First-principles data

We ran PBEsol on Na2Nb2Se3S (P3m1) and found that its Θ$_D$ (elastic) is 355.7 K.
We ran r2SCAN on trirutile nickel antimonate(100) surface (7.0 Å thick layer) and found that its electron affinity χ is 6.25 eV.
We ran r2SCAN on a neutral Al vacancy in Ga3AlP2Sb2 (Amm2) (32-atom cell, from the pure elements) and found that its formation energy is 2.84 eV.
We ran TM on Hf$_2$FeIr$_2$CuGa$_2$ (P$\bar{4}$m2) (remark: doubtful: it includes the strain energy of another functional's geometry) and found that its E$_f$ is -0.59 eV atom⁻¹.
When PbCd2HgSe4 (I-42m) is calculated with SOGGA, the electron band mass is 1.11 m_e.
When Ga substituting for Au (site 4 of 5) in Mg3Au12In (P4/mmm) (1 in 24) is calculated with r²SCAN+D3(BJ)-ATM (remark: doubtful), the substitution energy is 0.19 eV.
When a Ga dopant on an As site (9-fold site) in HfMoAs (P31m) (substituted fraction x = 1/9) is calculated with r2SCAN, the a-axis lattice constant is 7.110 Å, the unit-cell parameter c is 3.464 Å, the mean distance between the dopant and its 9 nearest neighbours is 2.763 Å and the change in average atomic volume is 0.338 %.
We ran LDA on YCu$_4$(001) surface (I4/mmm) (4.4 Å thick layer) (remark: doubtful: it includes the strain energy of another functional's geometry) and found that its specific surface energy is 1.67 J m-2.
When a neutral In vacancy in Mg2TiRh4In (P4/mmm) (32-atom cell, from the pure elements) is calculated with vdW-DF3-opt1 (remark: doubtful: it includes the strain energy of another functional's geometry), the formation energy is 3.75 eV.
We ran PET-OMAD-S (machine-learned potential) on MgCd$_2$Se$_3$(10$\bar{1}$0) surface (P$\bar{3}$m1) (13.7 Å thick layer) and found that its specific surface energy is 0.59 J m-2.
When PtCoNi$_2$Ge$_4$ (Pm) is calculated with PET-OMat-S (machine-learned potential), the atomic volume is 14.4 Å³ per atom.
We ran LDA on KAlS$_2$(001) surface (C2/c) (10.1 Å thick layer) (remark: doubtful: it includes the strain energy of another functional's geometry) and found that its specific surface energy is 0.65 J m-2.